Calculated properties

[r²SCAN] Ti9La4Si4O30 (C2/m, No. 12): volume = 11.8 Å³/atom
[r²SCAN] ZnMg5N4 (Pmmn, No. 59), (201) face: surface energy = 1.11 J/m2
[r²SCAN] La3MgO (Pm-3m), (100) surface (remark: on the La2O side of (100), with the saddle 2.35 eV below the gas): barrier to splitting gaseous N2 in r2SCAN = 0.00 eV
[GGA-PBEsol] Ti2AuBe2 (P4/mbm), (301) surface: surface energy = 2.55 J/m2
[the study of doping limits (r2SCAN, against HSE06's band edges)] magnesium carbodiimide (R-3m, No. 166): n-type doping limit below the conduction-band bottom = 0.84 eV, p-type doping limit above the valence-band top = 1.18 eV, higher doping limit = 1.18 eV
[r2SCAN+rVV10] Fe4GeC12O12S4 (P-1, No. 2): shear modulus = 5 GPa, Young's modulus = 14 GPa
[r²SCAN] Y16Bi15RuO48 (P1): volume = 15.8 Å³/atom
[G0W0 from r2SCAN] Al2CS (I-42d): calculated band gap by G0W0 = 2.96 eV
[r²SCAN] Rh3Sc2Li (P4/mmm, No. 123): net moment = 0.00 μB/atom
[r²SCAN] CrInO3 (R3c, No. 161), (11-20) face, on: cation: adsorption energy of NH3 on a metal or metalloid ion = -1.48 eV
[r2SCAN+DMFT at 600 K with a fixed double counting] Zn4Ni15Mn (P4/mmm, No. 123), double counting: fixed, kelvin: 600: magnetic ions' share of the states at the poorer edge of the gap by DMFT, taken as 0 if there is no gap or a wide band sets it = 0.00 %
[r²SCAN] chalcopyrite BeSiAs2 (I-42d, No. 122): energy of formation = -0.30 eV/atom
[r²SCAN] CuLi2P (P6_3/mmc, No. 194), (0001) face: surface energy = 0.45 J/m2
[r2SCAN, averaged at 300 K, over all directions] ilmenite-type VCuO3 (R-3, No. 148): mean hole mass = 4.44 mₑ
[the study of a defect in HSE06 (with r2SCAN's lattice and size correction)] Sn4TiO10 (P-1, No. 2), magnesium interstitial defect: defect's deepest level by HSE06, from the nearer band edge = 0.56 eV
[r2SCAN+rVV10] In2Te (P-3m1, No. 164), (01-11) face: work function = 3.79 eV
[r²SCAN] InAgK (P2_1/m, No. 11): density = 4.47 g/cm³, energy above competing phases = 29 meV/atom, cohesive energy = 2.17 eV/atom, states at Fermi level = 0.37 per eV per atom
[RPBE] Ag2SrSi2 (I4/mmm, No. 139), (112) face: adsorption energy of H by RPBE = -0.31 eV
[r2SCAN+rVV10] β-dimagnesium silicide, (111) face: surface energy = 0.77 J/m2
[r²SCAN] Cu2Zr2Si3 (Cmcm, No. 63), (112) face, slab: large: adsorption energy of H by r2SCAN = -0.507 eV
[r²SCAN] CoZr2As (P2_1/m, No. 11), (100) face: surface energy = 1.57 J/m2
[a search for surface states (r2SCAN)] CaAl2Si2-type BaMg2As2 (P-3m1): calculated reach of empty surface states into the gap = 0.00 eV, calculated reach of filled surface states into the gap = 0.00 eV, calculated part of the gap that surface states fill = 0.00 eV
[r²SCAN] Ti2HfN (Cmmm, No. 65): elongation of the equilibrium shape = 1.04, flatness of the equilibrium shape = 1.07, share of the equilibrium shape on its main form of face = 19 %, mean surface energy of the equilibrium shape = 2.416 J/m², formation energy of a 5 nm particle = -0.833 eV per atom, sphericity of the equilibrium shape = 0.94
[r²SCAN] TiCrAs2 (P-3m1), (20-21) surface: work function = 4.37 eV